Q: What does DD-r2SCAN + one-dimensional multiphonon theory with HSE06 coupling give for Mg on Ga's site next to a vacancy of Ga in wurtzite GaN (P63mc) (net spin 2 μB at charge -2 and 1 μB at charge -3) (remark: the pair isn't bound at some charges; such values missed their lab check badly, and real capture can be far faster)?
A: The direct non-radiative multiphonon capture cross-section for electrons at 300 K, defect initially in charge state -2 is 3.3e-21 cm².

Task: estimate the LC-ωPBE-D3(BJ)/SMD//B3LYP-D4 result for the aqueous cleavage of the Zn-O bond of Zn(OH)(H2O)2-OSn(OH)3 (a cluster model of an oxide of In, Ga, Zn or Sn, such as IGZO or ITO) by H2O2 (keeping its O-O bond) (pathway with the entering group first bound to the metal, at 1 M etchant with 3 more explicit waters) (remark: this method missed its lab check; the metal has fewer neighbors than in many solids, so may react far more easily than its film; the metal may hold too few waters; ωB97M-V's barriers on metals are below measured ones; forms with a further bridge, which can be much lower, were left out).
Answer: maximum Gibbs energy rise from the reactants or any minimum to a later transition state at 25 °C 41.7 kJ mol⁻¹ and decadic logarithm of the Eyring–Polanyi rate per bond in s⁻¹ at 25 °C with etchant at 1 mol dm⁻³ 5.5

Q: What does HSE06 give for Cu on In's site with added H near the interface of amorphous HfO2 on amorphous In2O3 (3.2 Å into the amorphous In2O3 from interface 1) (remark: one site in one model; its depth differs with its charge)?
A: The net spin magnetic moment in charge state 0 is 1 μB and the peak single-atom spin from Hirshfeld population analysis, on Cu, in the 0 charge state is 0.72 μB.

Q: What does LAK on r2SCAN geometries give for a Zn atom (neighbours O at 1.97, 2.00 and 2.02 Å; nearest metal Zn at 2.72 Å; 1.91 Å from the defect) with the most spin in its sphere at an O vacancy with one H 2.1 Å away (charge 0; as H on metal; the missing O was bonded to 4 Zn; the metals nearest to the vacant site are Zn at 1.9 Å, Zn at 2.0 Å, Zn at 2.1 Å, Zn at 2.4 Å and Zn at 2.7 Å) in amorphous In-Zn oxide (In:Zn = 1:5) (remark: a learned potential made the glass; it may ionize in a larger cell; this form is never the stable one in HSE06)?
A: The N$_{s}$↑ − N$_{s}$↓ in the atom's PAW sphere is 0.072 electrons, the α minus β p-electron population in the atom's PAW sphere is 0.054 electrons and the d-projected spin population within the atomic PAW sphere is -0.003 electrons.

Task: estimate the RPBE on r2SCAN geometries result for the Au interstitial (Au$_{\mathrm{i}}$) in hexagonal NbB$_{2}$ (P6/mmm) (remark: not checked against measurements; it pushes an atom of B off its site).
Answer: E$_{sol}$(Au) vs. bulk Au 8.77 eV

Task: estimate the LAK on r2SCAN geometries result for an O atom (bonded to 3 Ga; 2.73 Å from the defect) at an O vacancy with one H 3.9 Å away (charge -1; as H on metal; the missing O was bonded to 2 Ga and 2 Zn; the metals nearest to the vacant site are Ga at 1.4 Å, Ga at 1.7 Å, Ga at 2.1 Å, Ga at 3.0 Å and Ga at 3.6 Å) in gallium zinc oxide (amorphous, 5 Ga per 1 Zn) (remark: such values missed their lab check; a learned potential made the glass; metals trap two of the electrons).
Answer: oxygen-17 quadrupolar coupling C_Q 5.67 MHz

Task: estimate the PBEsol on HSE06 geometries result for a S-for-O substitution (S$_{\mathrm{O}}$) in m-ZrO$_{2}$ (charge +1, spin 1/2, on the O site with 3 Zr at a mean 2.09 Å, about C1 symmetry, nucleus: O with 4 Zr at 2.18 to 2.28 Å, 2.86 Å from the atom with the most spin) (remark: this charge is never the stable one).
Answer: isotropic part of the ¹⁷O hyperfine tensor -13.8 MHz, anisotropic ¹⁷O hyperfine coupling constant b (A∥ = a + 2b) -7.94 MHz, electric quadrupole interaction constant eQV_zz/h of O-17 -0.69 MHz and integrated spin magnetization in the atom's Voronoi volume 0.055 electrons

Task: estimate the r2SCAN+rVV10 result for the band of the bend of CH bonded to two C and W (the lower in wavenumber of 2 such; 2 modes per cell) at the reacting site after the step RuCp2 → Ru(C5H5)* + C5H5* on bare W(110) (1.1 nm² cell) (remark: the product may have lower forms).
Answer: proportion of the band due to the named motion 70 %

Task: estimate the r2SCAN+rVV10 result for the band of the bend of CH bonded to two C and two Mo (mixed with the C-C stretch of CH bonded to two C and two Mo; C-C stretch of CH bonded to two C and Mo; the 5th highest in wavenumber of 7 such; one mode per cell) at the reacting site before the step C5H5* → C5H4* + H* (earlier: Cp is adsorbed alone) on bare Mo(110) (1.1 nm² cell) (remark: such values missed their lab check in r2SCAN+rVV10).
Answer: harmonic frequency 994 cm-1

Task: estimate the TASK result for interstitial Zn near the interface in model 2 of a-SiO$_{2}$ on a-InGaZnO$_{4}$ (z = 0.7 Å into a-SiO$_{2}$ (z = 0 at interface 1), nearest bonded atoms 4 O at q = +2 and 4 O at q = 0) (remark: one site in one model; a metastable level in HSE06; includes a wider rearrangement of the stack; the same calculation in HSE06 missed its lab check).
Answer: E(+1/0) − E$_{V}$, with E$_{V}$ of amorphous InGaZnO$_{4}$ 1.32 eV

Task: estimate the ωB97M-V//r2SCAN+rVV10 result for the ligand transfer F* + AlCl(CH3)2 → Cl* + AlF(CH3)2, which hands Cl to a top Zr atom (originally bonded to 6 F) on glassy ZrF$_{4}$ (1.39 nm² surface cell) (remark: r2SCAN+rVV10 missed its lab check on barriers; a higher saddle may lie on the way; a lower path may exist; a more strongly bound state lies off this path; one site of one small amorphous model).
Answer: overall energy barrier, desorption included (largest energy rise from any state to any later state) 1.66 eV

Task: estimate the PBEsol on HSE06 geometries result for vanadium (V, which isn't a vacancy) on Si's site next to interstitial H in 4H-SiC (P63mc) (4H polytype, charge +1, spin 1/2, on the quasi-cubic site of Si, about C1 symmetry, nucleus: C with 3 Si at 1.87 to 1.88 Å and 1 V at 1.92 Å, 1.92 Å from the atom with the most spin).
Answer: isotropic HFCC for ¹³C -10.2 MHz, axial component b of the carbon-13 hyperfine tensor (A∥ = a + 2b) 1.84 MHz and integrated spin magnetization in the atom's Voronoi volume 0.004 electrons

Q: What does HSE06 on r2SCAN+rVV10 geometries give for aluminum- and vanadium-codoped HfO$_{2}$, space group Pbcn (No. 60), cation-site fractions 9.38% Al and 9.38% V (zero pressure, one Hf$_{26}$Al$_{3}$V$_{3}$O$_{64}$ SQS) (remark: not checked against measurements)?
A: The highest occupied state relative to that of the ferroelectric Pca2_1 phase (anion alignment) is -0.11 eV and the conduction band minimum relative to that of the polar Pca21 phase (aligned at the anions) is 0.21 eV.

Task: estimate the ωB97M-V/SMD//B3LYP-D4 result for the aqueous reaction Si(NH$_{2}$)F$_{2}$-N(SiH$_{3}$)$_{2}$ + HF + HCl (Si–N cleavage, silicon nitride cluster model) (associative mechanism, 3 additional explicit waters, preformed etchant complex at 1 mol/L) (remark: this method missed its lab check; the change with temperature is unreliable; a structure keeps a stray imaginary mode; probably overstates the barrier, as another protonated group would leave first; ωB97M-V's Si-N barriers are far below those from measured etch rates).
Answer: maximum Gibbs energy rise from the reactants or any minimum to a later transition state at 80 °C 34.2 kJ mol⁻¹ and decadic logarithm of the Eyring–Polanyi rate per bond in s⁻¹ at 80 °C with the pre-formed etchant complex at 1 mol dm⁻³ 7.8

Q: What does r2SCAN give for a B-for-Be substitution (B$_{\mathrm{Be}}$) in wurtzite BeO (N↑ − N↓ equivalent to 0 μB at q = -3 and 1 μB at q = -4, higher-lying local minimum at q = -4) (remark: the same atoms are lower as another defect; an unsure charge correction; such energies were too low in their lab check)?
A: The vertical photoionization energy for electron emission from charge state -4 is 2.33 eV and the vertical transition energy for radiative hole capture, initial charge state -4 is 6.23 eV.

Q: What does HISS give for an In-for-Hf substitution (In$_{\mathrm{Hf}}$) in ferroelectric orthorhombic HfO$_{2}$ (net spin moment: 1 μB for charge 0, 0 μB for charge -1) (remark: the same atoms are lower as another defect; such barriers missed their lab check, and real ones can be far lower)?
A: The classical hole capture barrier at charge -1 from the configuration coordinate diagram is 0.01 eV and the Marcus barrier for hole capture in charge state -1 is 0.01 eV.